Calculated properties

PBEsol ΔSCF on r2SCAN+rVV10 geometries run on bare α-Al2O3(0001), C atom (bonded to 2 H, and to O and Al of the surface) of intact adsorbed CH2, coverage 0.73 per nm² (remark: not checked against measurements) finished: C 1s core-level shift with respect to C bound to 4 H atoms in gaseous CH₄ = -1.03 eV
LAK on r2SCAN geometries run on amorphous In-Ga-Zn oxide (In:Ga:Zn = 2:3:1), O atom (bonded to 3 Ga and 1 Zn; 3.26 Å from the defect) at an O vacancy (charge +2; the missing O was bonded to 1 In, 1 Ga and 1 Zn; nearest metals Zn at 1.7 Å, Ga at 1.9 Å, In at 2.3 Å, Ga at 3.5 Å and Ga at 3.8 Å) (remark: such values missed their lab check; a learned potential made the glass; the sign means little, as η is near 1) finished: ¹⁷O quadrupolar coupling constant C_Q = -3.17 MHz